Calculations on InGa5ScSb7 (indium gallium scandium antimonide) [R3m, no. 160] with r²SCAN yield a frequency of the lowest Γ-point optical mode (negative values denote imaginary frequencies) of 16.35 1/cm.
With r²SCAN, we obtain for Li7TaO6 [R3] (-0.75% biaxial strain in the (11-20) plane) a frequency of the lowest Γ-point optical mode (negative values denote imaginary frequencies) of 185.8 1/cm, a mean high-frequency relative permittivity of 3.239 and a long-wavelength index of refraction (isotropic average) of 1.800.
With LDA, we obtain for cubic AlPt3 (-1.6% (110) biaxial strain) a frequency of the lowest Γ-point optical mode (negative values denote imaginary frequencies) of 102.0 1/cm.
Calculations on As2F2O6Zr [P-3m1, no. 164] (lattice fixed to that of ZrP2O6F2) with r2SCAN+D3(BJ) yield a frequency of the lowest Γ-point optical mode (negative values denote imaginary frequencies) of -99.65 1/cm.
Calculations on CdHgSeTe [R3m] (+3% biaxial strain in the (0001) plane, other dimensions held) with SevenNet-l3i5+D3(BJ) (machine-learned potential) yield a frequency of the lowest Γ-point optical mode (negative values denote imaginary frequencies) of 20.79 1/cm.
Calculations on PdIrGe [P4/nmm] with SevenNet-0 (machine-learned potential) yield a frequency of the lowest Γ-point optical mode (negative values denote imaginary frequencies) of 49.99 1/cm.
Calculations on BaZrWO6 [P312] with PBEsol yield a frequency of the lowest Γ-point optical mode (negative values denote imaginary frequencies) of 43.95 1/cm, a mean high-frequency relative permittivity of 4.157, a long-wavelength index of refraction (isotropic average) of 2.039 and a signed birefringence (nε − nω) of -0.278.
Calculations on ordered Sn0.125Si0.375Ge0.5 [P3m1, no. 156] (pressure: 1.5 GPa) with r²SCAN yield a frequency of the lowest Γ-point optical mode (negative values denote imaginary frequencies) of 48.02 1/cm.
With LDA, we obtain for ZnHgSe2 [P3m1] a frequency of the lowest Γ-point optical mode (negative values denote imaginary frequencies) of 19.57 1/cm.
With PET-OMAD-S (machine-learned potential), we obtain for intermetallic Ta9Sn2Pb [C2/m, no. 12] a frequency of the lowest Γ-point optical mode (negative values denote imaginary frequencies) of 38.48 1/cm.
Calculations on Cd3In3P3Se2S [Cm] (at 0.5 GPa) with SevenNet-l3i5 (machine-learned potential) yield a frequency of the lowest Γ-point optical mode (negative values denote imaginary frequencies) of 45.44 1/cm.
With PBEsol, we obtain for intermetallic LaAuZnGa2 [I-4m2, no. 119] a frequency of the lowest Γ-point optical mode (negative values denote imaginary frequencies) of 36.45 1/cm, a basal-plane resistivity due to electron-phonon scattering at 300 K of 19.00 μΩ·cm, a phonon-limited resistivity along the c axis at 300 K of 14.24 μΩ·cm, a dimensionless electron–phonon coupling λel-ph of 0.421 and an electronic MFP λe (T = 300 K) of 8.508 nm.